Relaxed structures from a DFT study of the etch step (*O)3SiF + CH3F(g) → (*O)2SiF2 + *OCH3 (CH3F breaking the Si-O back bond) on amorphous SiO2 with 4.1 F per nm²

They can include metastable forms, forms that only their symmetry keeps from distorting, and reference structures, such as a clean host or a free molecule. Many lattices were held, and may come from another functional. Learned potentials proposed many of the starting structures, and made any amorphous part.

A slab (1 C, 7 F, 9 H, 54 O and 29 Si atoms), relaxed in r2SCAN+rVV10 with the first 34 atoms held:
100
Lattice="12.0481 0 0 -0.1842 12.0409 0 0 0 25" pbc="T T F"
H 6.495 8.504 6
H 1.397 2.37 6.221
H 5.891 4.253 6.189
H 11.44 11.547 6.235
O 0.269 11.591 6.618
O 0.771 2.226 6.933
O 8.161 3.645 7.092
H 10.633 4.226 7.212
Si 6.606 3.958 7.436
Si 6.571 8.685 7.449
Si 0.771 0.764 7.654
O 7.192 10.182 7.744
H 2.94 4.14 7.884
Si 9.444 3.98 8.027
O 5.941 2.668 8.148
O 7.549 7.546 8.092
O 5.076 8.57 8.086
O 2.237 0.405 8.21
O 6.488 5.182 8.481
O 9.145 0.083 8.704
O 11.695 0.874 8.784
O 9.067 5.368 8.81
O 3.884 10.753 8.875
O 9.703 2.679 8.951
Si 7.654 6.183 8.968
Si 7.948 10.878 9.001
Si 3.326 0.06 9.347
Si 10.2 1.178 9.301
Si 4.285 9.267 9.312
O 8.806 9.659 9.647
O 2.968 8.441 9.835
O 6.863 11.426 10.101
O 5.329 9.28 10.562
O 2.308 11.819 10.685
Si 2.941 4.27 9.349
O 2.961 5.868 9.496
Si 5.339 2.52 9.639
O 4.477 1.151 9.66
O 4.312 3.708 10.003
O 1.712 3.574 10.178
O 7.356 6.488 10.523
O 6.587 2.666 10.647
Si 2.861 7.024 10.591
O 10.265 1.037 10.904
Si 9.278 9.542 11.199
O 1.45 6.8 11.357
O 10.83 9.911 11.386
O 4.163 7.035 11.573
Si 1.288 3.25 11.725
Si 7.163 11.557 11.708
O 11.728 3.066 11.793
O 9.009 8.066 11.779
O 9.046 3.146 11.851
Si 4.998 8.401 11.921
Si 10.372 2.206 12.031
Si 7.523 2.581 11.97
Si 7.707 7.124 11.961
O 8.412 10.604 12.053
Si 2.061 0.28 12.151
O 7.712 0.996 12.189
O 2.058 1.907 12.245
O 0.366 11.805 12.335
O 6.432 7.968 12.521
O 1.716 4.529 12.657
Si 11.638 10.435 12.68
Si 1.232 6.079 12.796
O 5.99 11.13 12.752
H 4.847 3.85 12.892
O 4.033 9.239 12.908
O 8.068 5.974 13.018
O 0.606 9.241 13.066
O 6.831 3.32 13.219
O 2.81 11.611 13.269
H 5.096 2.158 13.417
O 11.751 6.112 13.361
O 10.403 1.491 13.472
C 5.442 3.193 13.534
O 2.031 7.063 13.834
O 10.656 10.877 13.899
Si 3.437 10.293 13.987
Si 1.283 8.445 14.314
Si 6.125 11.052 14.378
Si 10.686 0.322 14.54
F 9.335 4.206 14.456
Si 8.622 5.608 14.472
H 5.314 3.487 14.575
F 7.073 9.857 14.775
Si 11.338 6.559 14.885
O 2.362 9.487 14.913
O 4.642 10.791 14.941
O 6.919 0.355 15.013
O 9.736 6.683 14.96
F 12.037 0.664 15.28
O 0.06 7.944 15.269
F 7.446 5.575 15.504
O 9.505 0.3 15.627
F 11.82 5.443 15.886
Si 8.051 0.796 16.072
F 7.996 2.356 16.205
F 7.727 0.175 17.474

A slab (1 C, 7 F, 9 H, 54 O and 29 Si atoms), relaxed in r2SCAN+rVV10 with the first 34 atoms held:
100
Lattice="12.0481 0 0 -0.1842 12.0409 0 0 0 25" pbc="T T F"
H 6.495 8.504 6
H 1.397 2.37 6.221
H 5.891 4.253 6.189
H 11.44 11.547 6.235
O 0.269 11.591 6.618
O 0.771 2.226 6.933
O 8.161 3.645 7.092
H 10.633 4.226 7.212
Si 6.606 3.958 7.436
Si 6.571 8.685 7.449
Si 0.771 0.764 7.654
O 7.192 10.182 7.744
H 2.94 4.14 7.884
Si 9.444 3.98 8.027
O 5.941 2.668 8.148
O 7.549 7.546 8.092
O 5.076 8.57 8.086
O 2.237 0.405 8.21
O 6.488 5.182 8.481
O 9.145 0.083 8.704
O 11.695 0.874 8.784
O 9.067 5.368 8.81
O 3.884 10.753 8.875
O 9.703 2.679 8.951
Si 7.654 6.183 8.968
Si 7.948 10.878 9.001
Si 3.326 0.06 9.347
Si 10.2 1.178 9.301
Si 4.285 9.267 9.312
O 8.806 9.659 9.647
O 2.968 8.441 9.835
O 6.863 11.426 10.101
O 5.329 9.28 10.562
O 2.308 11.819 10.685
Si 2.956 4.27 9.351
O 2.985 5.868 9.498
Si 5.346 2.513 9.64
O 4.483 1.146 9.659
O 4.326 3.703 10.007
O 1.722 3.58 10.174
O 7.331 6.467 10.525
O 6.614 2.64 10.635
Si 2.866 7.024 10.59
O 10.264 1.056 10.906
Si 9.235 9.511 11.211
O 1.448 6.799 11.343
O 10.772 9.912 11.421
O 4.16 7.043 11.582
Si 1.28 3.257 11.715
Si 7.135 11.541 11.708
O 11.713 3.103 11.762
O 9.004 8.016 11.762
O 9.035 3.165 11.884
Si 4.991 8.41 11.927
Si 10.377 2.225 12.032
Si 7.539 2.531 11.955
Si 7.68 7.108 11.958
Si 2.032 0.276 12.143
O 8.297 10.498 12.081
O 7.805 0.959 12.171
O 2.013 1.899 12.23
O 0.339 11.791 12.295
O 6.43 7.986 12.525
O 1.703 4.532 12.652
Si 11.605 10.441 12.696
O 5.882 11.285 12.714
Si 1.224 6.079 12.782
O 4.031 9.253 12.911
O 8.007 5.964 13.044
O 0.572 9.243 13.084
O 6.72 3.148 13.203
O 11.737 6.121 13.339
O 2.767 11.601 13.268
O 10.431 1.54 13.483
O 2.019 7.064 13.82
O 10.644 10.914 13.915
F 4.303 2.722 14.017
Si 3.415 10.296 13.987
Si 1.271 8.439 14.313
Si 5.92 11.536 14.333
Si 5.82 2.585 14.408
Si 10.753 0.38 14.552
Si 8.446 5.832 14.581
O 6.151 1.05 14.729
F 8.816 4.333 14.871
Si 11.316 6.562 14.857
O 9.723 6.759 14.925
O 2.356 9.474 14.916
O 4.603 10.837 14.938
F 7.189 10.837 14.937
F 0.151 0.666 15.142
O 0.063 7.921 15.28
F 7.267 6.263 15.516
O 9.638 0.464 15.696
F 6.069 3.457 15.682
F 11.732 5.411 15.848
H 9.4 10.562 16.454
C 9.401 11.599 16.802
H 8.475 11.792 17.342
H 10.251 11.764 17.47

A slab (1 C, 7 F, 9 H, 54 O and 29 Si atoms), relaxed in r2SCAN+rVV10 with the first 34 atoms held:
100
Lattice="12.0481 0 0 -0.1842 12.0409 0 0 0 25" pbc="T T F"
H 6.495 8.504 6
H 1.397 2.37 6.221
H 5.891 4.253 6.189
H 11.44 11.547 6.236
O 0.269 11.59 6.618
O 0.771 2.226 6.933
O 8.161 3.645 7.092
H 10.634 4.226 7.212
Si 6.606 3.958 7.436
Si 6.571 8.685 7.449
Si 0.771 0.764 7.654
O 7.192 10.182 7.744
H 2.94 4.14 7.884
Si 9.444 3.98 8.027
O 5.941 2.668 8.148
O 7.549 7.546 8.092
O 5.076 8.57 8.086
O 2.237 0.405 8.21
O 6.488 5.182 8.481
O 9.145 0.083 8.704
O 11.695 0.874 8.784
O 9.067 5.368 8.81
O 3.884 10.753 8.875
O 9.703 2.679 8.951
Si 7.654 6.183 8.968
Si 7.948 10.878 9
Si 3.326 0.06 9.346
Si 10.2 1.178 9.301
Si 4.285 9.267 9.312
O 8.806 9.659 9.647
O 2.968 8.441 9.835
O 6.863 11.426 10.101
O 5.329 9.28 10.562
O 2.308 11.819 10.685
Si 2.94 4.272 9.348
O 2.962 5.869 9.494
Si 5.338 2.521 9.639
O 4.478 1.151 9.66
O 4.309 3.707 10.002
O 1.71 3.577 10.178
O 7.356 6.49 10.523
Si 2.863 7.024 10.59
O 6.581 2.67 10.652
O 10.267 1.035 10.904
Si 9.277 9.544 11.2
O 1.45 6.8 11.355
O 10.828 9.914 11.388
O 4.164 7.033 11.573
Si 1.288 3.251 11.724
Si 7.162 11.559 11.708
O 9.048 3.145 11.843
O 11.728 3.066 11.793
O 9.009 8.068 11.78
Si 4.998 8.4 11.921
Si 10.373 2.205 12.029
Si 7.524 2.584 11.97
Si 7.708 7.126 11.961
O 8.41 10.605 12.053
Si 2.06 0.28 12.15
O 7.713 0.998 12.188
O 2.06 1.908 12.243
O 0.365 11.808 12.336
O 6.433 7.97 12.521
O 1.715 4.53 12.658
Si 11.636 10.438 12.682
H 4.861 3.777 12.77
Si 1.231 6.08 12.794
O 5.987 11.135 12.752
O 4.031 9.238 12.908
O 8.069 5.975 13.016
O 0.602 9.243 13.069
O 6.846 3.332 13.22
O 2.807 11.609 13.269
O 11.749 6.116 13.355
O 10.403 1.493 13.472
C 5.454 3.272 13.539
H 5.117 2.233 13.639
O 2.029 7.063 13.833
O 10.653 10.881 13.901
Si 3.434 10.292 13.987
Si 1.28 8.444 14.316
F 9.355 4.201 14.434
Si 6.119 11.064 14.378
Si 10.676 0.325 14.543
H 5.316 3.777 14.495
Si 8.629 5.597 14.464
F 7.075 9.876 14.78
Si 11.338 6.555 14.882
O 2.36 9.486 14.914
O 4.638 10.792 14.941
O 6.9 0.374 15.011
O 9.736 6.674 14.963
F 12.017 0.665 15.3
O 0.057 7.941 15.27
F 7.455 5.545 15.497
O 9.485 0.301 15.618
F 11.828 5.434 15.874
Si 8.038 0.819 16.062
F 7.999 2.381 16.176
F 7.71 0.219 17.473
